Formula, System, Functional, Remark, net growth per cycle (GPC) of Rh at 300 °C [atoms/nm²], net growth per cycle (GPC) of Rh at 400 °C [atoms/nm²]
"thermal ALD of Rh on Rh(111) using sequential pulses of Rh(acac)3, NH3 and H2", "doses: 10 Pa for 2 s then 100 Pa for 10 s then 100 Pa for 10 s, with 5 s purges, acac: acetylacetonate", a mean-field microkinetic model on r2SCAN+rVV10//rev-vdW-DF2 (worse than guessing on published processes), "this model missed its lab check; the model has no sink for the precursor's carbon, so any that stays limits growth; the slab's lower magnetic state isn't used; self-limited growth", 0.88, 0.81